First-principles data

A C atom (in C5H2F6O2; bonded to 3 F and C; one of 2 alike) of reacted hexafluoroacetylacetone (enol) (turned into C6H5F6O2 (with CH3 from the slab, on Si)) on α-cristobalite SiO2(101) with 2.4 OSiMe3 and 2.4 OH per nm² (coverage 0.61 per nm²) was studied in r2SCAN on r2SCAN+rVV10 geometries (remark: one of several forms of this termination; other products may be lower), where its Bader charge on C in the ground state equals 1.84 e, its q_Bader(C) with the core hole (hole charge included) equals 0.85 e and its Bader electrons gained by the adsorbate upon core-hole creation (overestimates the charge transfer) equals 0.13.